Calculated properties

one Al adatom on free-standing graphene with a H-saturated four-atom hole (one C and its three neighbours removed), one H per each of 6 edge atoms, where it lands | r2SCAN+rVV10 | Al Bader charge: 0.81 e | Al magnetic moment (Hirshfeld): 0.01 μB | total spin moment of the cell: 1 μB | nearest-neighbor Al–C distance: 2.40 Å
the first transition state in the aqueous cleavage of the Ge-Ge bond of Ge(GeH3)2(OH)-GeH3 (a cluster model of germanium) by HF2⁻, 3 further explicit waters, etchant at 1 mol/L, direct path with no adduct; at this point: Ge-F forms and Ge-Ge breaks | B3LYP-D4/C-PCM | distance between the central Ge and the leaving Ge: 3.435 Å | magnitude of the unstable-mode frequency: 92 1/cm | r(Ge–F, forming): 1.860 Å | angle between the forming bond and the leaving-group bond: 173 degrees
CoSi2 (Fm-3m), Mg on Co's site | LAK + defect scattering theory (remark: not checked against measurements) | dilute-limit defect resistivity per at.%: 13.4 μΩ cm per at.%
paired Sc_Al and O_N substituents at the 180° DW on (10-10) in wz-AlN, the zigzag inversion boundary IDB*, charge +1, defect at (0.333, 0.667, 0) and (0.333, 0.667, -0.5) of the non-polar parent's cell, one defect per 93 Å² of wall, wall moving held flat | r2SCAN on r2SCAN+rVV10 geometries (remark: not checked against measurements) | total barrier to moving the same area of domain wall with no defect present: 3.110 eV